Simulation summary

| Compound | System | Theory | Remark | Result |
|---|---|---|---|---|
| As vacancy near the heterointerface of Al0.25Ga0.75As grown pseudomorphically on GaAs(001) | depth in Al0.25Ga0.75As = 2.1 Å relative to interface 1, first-shell neighbours 1×Al, 3×Ga | HSE06 | one site in one model; this method missed its lab check | isotropic hyperfine coupling constant A_iso of the 69Ga nucleus with the most spin density, charge state -2 1437.0 MHz |
| an In vacancy near the interface of Al2O3 on As-terminated In0.5Ga0.5As(001) | 8.4 Å into the In0.5Ga0.5As from interface 2, the lower As-terminated (001) face of In0.5Ga0.5As against Al2O3, at a site bonded to 4 As | HSE06 | one site in one model; the defect moves or rebonds away from this site; this method missed its lab check | isotropic hyperfine coupling constant A_iso of the 69Ga nucleus with the most spin density, charge state 0 670.1 MHz |
| oxygen-vacancy–hydrogen complex near the interface of HfO2-capped GaN(0001) | GaN(0001)/a-HfO2, Ga face, interface 1, distance 0.8 Å into a-HfO2 | HSE06 | one site in one model; the passivant doesn't stay bonded at the defect; this method missed its lab check | isotropic hyperfine coupling constant A_iso of the 69Ga nucleus with the most spin density, charge state +2 1124.7 MHz |
| N vacancy near the heterointerface of Al0.5Ga0.5N grown pseudomorphically on GaN(0001) | GaN (0001) Ga-face against Al0.5Ga0.5N, interface 1, 3.5 Å into Al0.5Ga0.5N, site bonded to 2 Al + 2 Ga | HSE06 | one site in one model; this method missed its lab check | isotropic hyperfine coupling constant A_iso of the 69Ga nucleus with the most spin density, charge state +2 106.5 MHz |